| formula | symmetry | case | functional | remark | result |
|---|---|---|---|---|---|
| gaseous CrH | - | name: chromium monohydride | binary-encounter-Bethe (BEB) theory on G0W0 levels//ωB97X-D3(BJ) | not checked against measurements | total electron-impact ionization cross section at 8 eV 0.0418 Å²; total electron-impact ionization cross section at 10 eV 0.483 Å²; total electron-impact ionization cross section at 12 eV 1.23 Å²; total electron-impact ionization cross section at 15 eV 2.20 Å²; total electron-impact ionization cross section at 20 eV 3.35 Å²; total electron-impact ionization cross section at 30 eV 4.61 Å² |
| tantalum(III) nitride | P-62m | Co_N center, chemical potentials bounded by the elemental phases or spontaneous vacancy formation, competing compounds not considered | RPBE on r2SCAN geometries | not checked against measurements; may not be converged with the cell's size | solution energy (Ta-rich, Co from bulk Co) 3.63 eV; solution energy (N-rich, Co from bulk Co) 5.60 eV |
| Ga substituting for Al near the a-Al2O3/a-In3GaZn2O8 interface | - | 1.7 Å into the amorphous Al2O3 from interface 1, at a site bonded to 4 O, Fermi level at the VBM of amorphous In3GaZn2O8, against α-Ga and fcc Al | DFT (r2SCAN) | one site in one model; not checked against measurements | formation energy (charge 0) 2.99 eV |
| third transition state in the aqueous cleavage of the Si-Si bond of Si(OH)2-Si on an edge of a ten-atom cage cut from silicon and capped with H, as on a (100) face (a cluster model of silicon) by F⁻ with NH4⁺ | - | 3 further explicit waters, etchant at 1 mol/L, its parts already together, associative path; at this point: H transfer | B3LYP-D4/C-PCM | - | Si-Si distance (bond to the leaving group) 4.124 Å; magnitude of the imaginary frequency 963 cm-1 |
| stepped Au(100) surface with a single Mg adatom at a close-packed step | - | - | transition-state theory on RPBE with r2SCAN+rVV10's prefactor | the same calculation in r2SCAN+rVV10 missed its lab check on barriers; the prefactor is assumed, and may be tenfold off; only a scale, as the barrier is under 3 kT | rate per path of descending the step by exchange (250 °C) 3.8e+11 s⁻¹; rate per path of descending the step by exchange (400 °C) 7.1e+11 s⁻¹ |
| ruthenia | P42/mnm | F hopping between interstitial positions, parallel to [001], where diffusion is fastest | RPBE + harmonic transition-state theory on rescaled r2SCAN geometries and vibrations | not checked against measurements; run without spin, though r2SCAN would give the crystal moments; one saddle of the network is mostly a move of host atoms, with an assumed prefactor; an unconverged hop may be higher; a lower path may have been missed; most of the impurity would be trapped at vacancies, so a measured diffusivity would be lower | log10 of the diffusivity in m²/s (100 °C) -9.2; log10 of the diffusivity in m²/s (400 °C) -8.4; log10 of the diffusivity in m²/s (800 °C) -8.1; activation energy of diffusion (Arrhenius slope at 400 °C) 0.12 eV; log10 of the diffusion prefactor D0 in m²/s (400 °C) -7.5 |
| restructured bare (001) surface of monoclinic ZrO2 following uptake of 0.9 HBr per nm² | - | 1.07 nm² surface cell | r2SCAN+rVV10 | - | mean Bader charge before the modification (surface Zr bonded to 1 Br of the added atoms) 2.62 e; mean Bader charge after the modification (surface Zr bonded to 1 Br of the added atoms) 2.62 e; mean length of the intact back bonds to O before the modification (surface Zr bonded to 1 Br of the added atoms) 2.099 Å; mean length of the intact back bonds to O after the modification (surface Zr bonded to 1 Br of the added atoms) 2.139 Å |
| As substituting for one Ti atom 4.2 Å beneath the Si-terminated (021) surface of C49-TiSi2 | - | a < c < b setting | RPBE on rescaled rev-vdW-DF2 geometries | the same calculation in rev-vdW-DF2 missed its lab check on pure metals; the real surface would probably be partly covered by its own adatoms | substitution energy (As taken from gaseous AsH3 minus 3/2 H2, Ti returned to solid Ti) 4.15 eV |
| gallium mononitride | - | S_N–Fe_Ga complex, charge 0, spin 2, about Cs symmetry, nucleus: N with 4 Ga at 1.96 to 1.97 Å, 2.8 Å from the atom with the most spin | hybrid DFT (HSE06) | - | net p spin on the atom (in its PAW sphere) 0.015 electrons |
| the second intermediate in the aqueous cleavage of the Ge-O bond of GeF3-OSi(OH)3 (a cluster model of a silicate of Ge) by H2O2 (keeping its O-O bond) | - | 3 further explicit waters, etchant at 1 mol/L, associative path; at this point: adduct | B3LYP-D4/C-PCM | - | Ge-O distance (bond to the leaving group) 1.804 Å |
| a free-standing (101) film of 6 cation layers cut from tetragonal (P42/nmc) ZrO2 | - | indexed on a 3.6 × 3.6 × 5.2 Å cell, bare, doped with 2 Sc for Zr and 1 O vacancy per 45 Å² cell, dopants in the second cation layer | LDA on r2SCAN+rVV10 geometries | the same calculation in r2SCAN+rVV10 missed its lab check; the doped film is only metastable; the doped film is only metastable with the dopants in the middle; includes a rearrangement of a face with the dopants in the middle | segregation energy from the film's middle (negative if favorable) -0.463 eV per Sc |
| indium monophosphide | - | Ru_In center, total magnetization (μB): 0 for q = +1, 1 for q = 0 | HISS | such values missed their lab check | emission width at 0 K (electron capture at charge +1) 0.16 eV; emission width at 0 K (hole capture at charge 0) 0.16 eV |
| dissociation of adsorbed AlH(CH3)2 into adsorbed Al(CH3)2 and H on Al/Rh-terminated RhAl(110) with 5.9 preadsorbed Cl atoms per nm² | - | surface cell area 1.01 nm² | r2SCAN+rVV10//rev-vdW-DF2 | the same calculation in rev-vdW-DF2 missed its lab check on clean surfaces' barriers; a bond is so stretched that an adsorbate may be little more than its pieces; the layer rearranges into a higher form than its reference, and a lower one may exist; it may split as it lands | activation barrier from the adsorbed reactant 0.06 eV |
| 4H-SiC (P63mc) doped with oxygen to 1.3×10²¹ cm⁻³ (2.78% of the silicon sites) | - | ordered neutral dopant array, h-type site with 4 carbon neighbours, undoped r2SCAN cell, mirror (m) site symmetry, no spin-orbit coupling | HSE06 on r2SCAN geometries | not checked against measurements; another form is close in energy, and other methods may prefer it | band velocity relative to the undoped band's (corrected for the array's band folding, conduction band, at the level that one electron per dopant would reach) 0.94; spectral weight kept by the unfolded band (conduction band, at the level that one electron per dopant would reach) 85 %; share of the band on O (conduction band, at the level that one electron per dopant would reach) 1.1 %; share of the band on the replaced atom before doping (conduction band, at the level that one electron per dopant would reach) 1.9 % |
| gaseous GeH2Ph | - | name: dihydrido(phenyl)germanium | G0W0@ωB97X-D3(BJ)//ωB97X-D3(BJ) | not checked against measurements | binding energy of occupied level 1 (counted from the highest, with levels of like energy grouped) 7.7 eV; binding energy of occupied level 2 (counted from the highest, with levels of like energy grouped) 9.4 eV; binding energy of occupied level 3 (counted from the highest, with levels of like energy grouped) 9.8 eV; binding energy of occupied level 4 (counted from the highest, with levels of like energy grouped) 11.1 eV; binding energy of occupied level 5 (counted from the highest, with levels of like energy grouped) 11.9 eV; binding energy of occupied level 6 (counted from the highest, with levels of like energy grouped) 12.2 eV |
| monoclinic P21/c HfO2 with 3.12% Sr substitution on the cation sublattice and, on the O sublattice, 1.56% charge-compensating plus 3.12% uncompensated vacancies | - | zero pressure, one Hf31SrO61 SQS | HSE06 on r2SCAN+rVV10 geometries | not checked against measurements | calculated band gap (counting any defect levels) 1.69 eV |